First-principles data

## V_Si near the pseudomorphic Ge/Si(001) interface, d = 2.1 Å into Si from interface 1, 4 bonded Si neighbours
HSE results
remark: one site in one model; one charge is only metastable; the defect moves or rebonds away from this site; a nearby site is lower; a lower state of another sort isn't counted; this method missed its lab check
transition level above valence band of Ge (0/-1): -0.76 eV
transition level below conduction band of Ge (0/-1): 1.21 eV
transition level above valence band of Si (0/-1): 0.20 eV
transition level below conduction band of Si (0/-1): 0.92 eV

## O vacancy close to the Ge(001)/Al2O3 interface, in a-Al2O3 at a distance of 0.4 Å from interface 1, where the upper Ge(001) surface meets Al2O3, position coordinated to 1 Al and 2 Ge
r²SCAN results
remark: one site in one model; one charge is only metastable; includes a wider rearrangement of the stack; the carrier is trapped on other atoms nearby; its rebonding leaves an atom further out short of a bond; not converged with the cell's size; the same calculation in HSE06 missed its lab check
transition level above valence band of Ge (0/-1): 0.71 eV
transition level above valence band of Ge (0/-2): 0.56 eV

## V_O + H near the HfO2/Ge(001) interface, 0.4 Å from the upper (001) face of Ge, interface 1, into amorphous HfO2
HISS results
remark: one site in one model; a metastable level in HSE06; includes a wider rearrangement of the stack; the same calculation in HSE06 missed its lab check
transition level above valence band of Ge (+3/+2): 0.55 eV

## Ge monovacancy near the interface between GeO2 and Ge(001), z = 0.1 Å into a-GeO2 (z = 0 at interface 2), bonding neighbors: 1 Ge, 3 O
r²SCAN results
remark: one site in one model; one charge is only metastable; the defect moves or rebonds away from this site; includes a wider rearrangement of the stack; the same calculation in HSE06 missed its lab check
transition level above valence band of Ge (0/-1): 1.77 eV
transition level above valence band of Ge (0/-2): 1.01 eV